First-principles data

formula	symmetry	method	density of states within about 0.4 eV of the Fermi level [states/eV per atom]
HfZrNb2N4	P-1	OFR2	0.270